compound, symmetry, functional, calculated energy gap [eV]
rhombohedral LiAgBr2, "R-3m, #166", HSE, 3.6